DFT results

SrCaPd2CuGe3 in P1, No. 1
functional: r²SCAN
density of states within about 0.4 eV of the Fermi level: 0.507 states/eV per atom

Nb10Pb7 in P-31m, No. 162
functional: optB86b-vdW
density of states within about 0.4 eV of the Fermi level: 0.669 states/eV per atom

MgCu2GeTe4 in Amm2, No. 38
functional: TM
density of states within about 0.4 eV of the Fermi level: 0.394 states/eV per atom

La2Cu2O5 in Pbam
functional: r2SCAN+SOC
density of states within about 0.4 eV of the Fermi level: 0.238 states/eV per atom